## C14 CeOs2(10-10) surface, 4.6 Å thick film
PBEsol results
surface energy: 2.23 J m⁻²